Computed values

r2SCAN+SOC predicts that ZrTa₂C₃ (P4/nmm) has a DOS within ~0.4 eV of E_F of 0.269 states/eV per atom.

r²SCAN predicts that InLu (P4/mmm) has a DOS within ~0.4 eV of E_F of 0.652 states/eV per atom and a highest Gamma-point phonon wavenumber of the calculated cell of 149.0 cm^-1.

r2SCAN+rVV10 predicts that RuNi₂Nb₂Ti (I4/mmm) has a DOS within ~0.4 eV of E_F of 0.782 states/eV per atom.

TM predicts that Nb3SeTe8 (C2/m) has a DOS within ~0.4 eV of E_F of 0.675 states/eV per atom.

LDA+U gives ZnCa (Pm-3m) a DOS within ~0.4 eV of E_F of 0.646 states/eV per atom.

r²SCAN predicts that Ru6Zn2SiGe3 (I4mm) has a DOS within ~0.4 eV of E_F of 0.602 states/eV per atom and a highest Gamma-point phonon wavenumber of the calculated cell of 308.9 cm^-1.

WC gives In₇N₃As₃Sb (Imm2) (uniaxial strain ∥ [001]: -1.6%) a DOS within ~0.4 eV of E_F of 0.150 states/eV per atom.

HSE gives ZrHf₂Ca₃Sb₆ (Cm) a DOS within ~0.4 eV of E_F of 0.207 states/eV per atom and a CaZrSb₂–CaHfSb₂ mixing energy (R3m endmembers as reference) of 0.195 meV per atom.

GGA-PBEsol predicts that RuNiSrSi₂ (F222) has a DOS within ~0.4 eV of E_F of 0.443 states/eV per atom and a highest Gamma-point phonon wavenumber of the calculated cell of 409.7 cm^-1.

r²SCAN predicts that Cu₂Zr₃Ti (P4mm) has a DOS within ~0.4 eV of E_F of 0.715 states/eV per atom and a highest Gamma-point phonon wavenumber of the calculated cell of 257.4 cm^-1.

TM gives L12 TiIr3 (Pm-3m) a DOS within ~0.4 eV of E_F of 0.693 states/eV per atom.

rSCAN gives SnGe3Pb8 (P3m1) a DOS within ~0.4 eV of E_F of 0.226 states/eV per atom.